Formula, System, Method, Ge(central)–Si(leaving) bond length [Å], Imaginary frequency (absolute value) [cm⁻¹]
TS3 for Ge–Si bond cleavage in Ge(SiH3)(OH)2-SiH3 (SiGe cluster model) by aqueous HF2⁻, "6 further explicit waters, etchant at 1 mol/L, associative path; at this point: 2 H transfers", B3LYP-D4/C-PCM, 5.744, 692
the first transition state in the aqueous cleavage of the Ge-Si bond of GeH2(SiH3)-SiH3 (a cluster model of SiGe) by F⁻, "1 further explicit water, etchant at 1 mol/L, direct path with no adduct; at this point: Ge-F forms, Ge-O forms and Ge-Si breaks", B3LYP-D4/C-PCM, 3.946, 77